First-principles data

- Dy$_3$Hg$_4$Cd (P4/mmm): r2SCAN+rVV10 ρ$_{calc}$ 12.30 g/cm³, ΔE vs. competing phases 76 meV atom⁻¹, density of states at the Fermi energy 0.59 per eV per atom
- Cu$_2$ZnSiSeS$_3$ (Cm), (110) surface, against: water: HSE06, as a correction to r2SCAN+rVV10 (remark: from the mean of two faces 0.3 eV apart) ionization energy I from DFT-HSE06 5.70 eV, EA (HSE06) 3.38 eV
- ordered ZnTe$_{0.5}$Se$_{0.5}$ (P$\bar{4}$m2): HSE06 with spin-orbit coupling offset of the lowest direct bandgap above the fundamental bandgap (HSE06 hybrid functional with spin–orbit interaction) 0.00 eV, E$_g$(HSE06) − E$_g$(HSE06+SOC) 0.26 eV
- α-Nb$_2$C (Pnma), F interstitial defect (F$_{i}$): DFT-r2SCAN interstitial fluorine binding energy 2.11 eV, ΔV on adding one F atom 8.4 Å3, F-induced change in net cell magnetic moment (one atom added) 0.00 μB